At the r2SCAN-D4 level, [Ca(GeF6)(pyrazine)2]_n shows a CO2 binding strength of 32.4 kJ mol⁻¹ and a C2H2 binding strength of 42.4 kJ mol⁻¹.